First-principles data

According to HSE06 on r²SCAN geometries, a Zn atom (bonded to 5 O; 2.92 Å from the defect) at interstitial H (charge +1; as a hydroxyl; nearest metals Zn at 2.4 Å, In at 2.6 Å, In at 2.7 Å, Zn at 2.9 Å and Zn at 3.0 Å) in amorphous In-Ga-Zn oxide (In:Ga:Zn = 1:1:2) (remark: such values missed their lab check; a learned potential made the glass; the sign means little, as η is near 1) has a quadrupole coupling C_Q of ⁶⁷Zn of -17.9 MHz.
According to RPBE, a single Co adatom on Al(111) with 0.25 ML Ta substituted into the top layer (remark: the same calculation in r2SCAN+rVV10 missed its lab check on metal adatoms; the adatom is metastable, as it's lower once it enters or rearranges the surface; functionals disagree on its spin; the added element's arrangement is assumed) has an adsorption energy from the free atom (negative if bound) of -3.182 eV.